Simulation summary

- Cu3PS4 (#31), vacancy-mediated Cu self-diffusion, ion charge: 1, path: the easiest: r2SCAN on a learned potential's paths diffusion barrier 0.80 eV
- KGeH3 (P21/m), Al on Ge's site, in equilibrium with the phases into which the crystal would decompose: r2SCAN with HSE06 band edges energy of defect formation with the Fermi level at the gap centre 0.98 eV
- pyrochlore Y2Hf2O7 (Fd-3m), (110) surface, ending in half a plane of O over half a plane of YHf, half a plane of O and YHfO3, from the bulk band edges: HSE06 valence band maximum below the vacuum level 6.6 eV
- monoclinic HfO2 (#14), S(O)–Y(Hf) center: PBE0 (remark: a level of S_O–Y_Hf may be missing) binding energy E_b (S(O)^4+ + Y(Hf)^- → (S(O)–Y(Hf))^3+, energy cost of separating the pair) 1.20 eV, binding energy E_b (S(O)^2+ + Y(Hf)^- → (S(O)–Y(Hf))^+, energy cost of separating the pair) 0.75 eV, binding energy E_b (S(O)^0 + Y(Hf)^- → (S(O)–Y(Hf))^-, energy cost of separating the pair) 0.23 eV
- wurtzite AlSb, Sb(i), under the most favorable growth conditions for the defect: r2SCAN+rVV10 with HSE06 band edges E_f(q = +1, E_F = E_VBM) 2.60 eV, E_f(q = 0, E_F = E_VBM) 2.94 eV, E_f(q = -1, E_F = E_VBM) 3.79 eV, E_f(q = -2, E_F = E_VBM) 5.82 eV, E_f(q = -3, E_F = E_VBM) 7.70 eV
- Zr0.75Hf0.25SiO4 (#141), disordered solid solution: r2SCAN mean separation between nearest-neighbor hafnium and oxygen atoms 2.19 angstrom, mean separation between nearest-neighbor zirconium and oxygen atoms 2.20 angstrom
- Yb-123 (Ba2YbCu3O7), (0 1 0) facet, Cu3O4 termination above Ba2YbO3: r2SCAN electron work function 6.2 eV
- hexagonal WSi2 (P6222), (10-10) surface, ending in half a plane of W over 2 Si: r2SCAN outward relaxation of surface W atoms relative to the slab center -0.28 angstrom